Simulation summary

ZnLa₂SiO₆ [#148]
functional: MACE-MPA-0 (machine-learned potential)
shear modulus (Hill average): 70.55 GPa
Young's modulus (Hill average): 185.4 GPa
elastic constant C11: 260.1 GPa
elastic constant C12: 129.1 GPa
elastic constant C13: 102.3 GPa
elastic constant C33: 310.1 GPa

Ta₄Pt [#12]
functional: SG4
energy of formation: -0.20 eV/atom